With RPA@r²SCAN, we obtain for CuFeS2 in P-4m2 (remark: doubtful) a formation energy from the elements of -0.30 eV atom⁻¹. In the lab, CuFeS2 (tetragonal, I-42d) shows a formation enthalpy of -190.4 kJ/mol (298 K).

With DFT-PBEsol, we obtain for cubic FePd in Pm-3m (remark: not the ground state) a formation energy from the elements of 0.10 eV atom⁻¹.

Calculations on orthorhombic Sc6Zn5Si in Cmmm with DFT-PBEsol yield a formation energy from the elements of -0.45 eV atom⁻¹.

Calculations on tetragonal La2Sc2In2O in I4/mmm with SevenNet-l3i5 (machine-learned potential) yield a formation energy from the elements of -1.20 eV atom⁻¹.

With SOGGA11, we obtain for cubic KSrHfNbO6 in F-43m a formation energy from the elements of -2.55 eV atom⁻¹.

Calculations on hexagonal Hf3ZrC2S2 in P-6m2 (ordering with P-6m2 symmetry, 15% of pairs unlike) with r²SCAN-L (remark: doubtful: it includes the strain energy of another functional's geometry) yield a formation energy from the elements of -1.48 eV atom⁻¹.

Calculations on tetragonal Fe2Co2Al3Si in P4/mmm (ordering with P4/mmm symmetry, 8% of pairs unlike) with N12 (remark: doubtful: it includes the strain energy of another functional's geometry) yield a formation energy from the elements of -0.67 eV atom⁻¹.

Calculations on hexagonal BaLiP in P6_3/mmc with SCAN+rVV10 yield a formation energy from the elements of -1.11 eV atom⁻¹.

With r²SCAN+rVV10, we obtain for tetragonal V2Mn4GeSi in I4mm (remark: doubtful: it includes the strain energy of another functional's geometry) a formation energy from the elements of -0.24 eV atom⁻¹.

Calculations on orthorhombic Co5Ga6 in Immm with DFT-PBEsol yield a formation energy from the elements of -0.32 eV atom⁻¹.

Calculations on monoclinic CaTiAs2O8 in C2/m with DFT-HSE06 yield a formation energy from the elements of -2.17 eV atom⁻¹.

With DFT-r2SCAN, we obtain for rhombohedral MgAlInPbO6 in R3 a formation energy from the elements of -2.17 eV atom⁻¹.

Calculations on LiYRhSb in F-43m with AM05 yield a formation energy from the elements of -0.84 eV atom⁻¹.

Calculations on Ag2S3 in R-3m with rVV10 yield a formation energy from the elements of 0.08 eV atom⁻¹.

With RPA@r²SCAN, we obtain for tetragonal Sc2HfPd in P4/mmm a formation energy from the elements of -0.40 eV atom⁻¹.

Calculations on rhombohedral Al7NAs6 in R3m with DFT-PBEsol yield a formation energy from the elements of -0.39 eV atom⁻¹.

Calculations on rhombohedral PbGe11Si2 in R3m with PET-OMat-S (machine-learned potential) yield a formation energy from the elements of 0.08 eV atom⁻¹.

Calculations on tetragonal Sr2Au3AlGa4 in P-4m2 with SevenNet-l3i5 (machine-learned potential) yield a formation energy from the elements of -0.58 eV atom⁻¹.

Calculations on YNi2Ge in P63/mmc with DFT-r2SCAN yield a formation energy from the elements of -0.62 eV atom⁻¹.

With DFT-r2SCAN, we obtain for orthorhombic CdAlCl5 in Immm a formation energy from the elements of -1.40 eV atom⁻¹.

With DFT-PBEsol, we obtain for tetragonal Sc4In3N7 in I4/mmm (ordering with I4/mmm symmetry, 57% of pairs unlike) a formation energy from the elements of -1.08 eV atom⁻¹.

With vdW-DF2, we obtain for cubic CsGa6 in Pm-3m a formation energy from the elements of -0.07 eV atom⁻¹.

With vdW-DF3-opt2, we obtain for SnSi5N8 in I-4 a formation energy from the elements of -0.88 eV atom⁻¹.

Calculations on orthorhombic Mn2B2Si in Cmmm with RPA@PBEsol (remark: doubtful: it includes the strain energy of another functional's geometry) yield a formation energy from the elements of -0.27 eV atom⁻¹.